crystal & symmetry & case & method & result \\
\hline
MnNiCo₂ & I4/mmm, no. 139 & on the lattice of Co2NiAl & rSCAN & density of states within about 0.2 eV of the Fermi level 0.769 states/eV per atom; mean Fermi velocity 2.899 10⁵ m/s; spin polarisation near the Fermi level -62.42 %; largest spin moment on one atom 3.617 μB \\
Li2PtH4 & I4/mmm & - & GW (G0W0 from PBE) & computed band gap 3.25 eV \\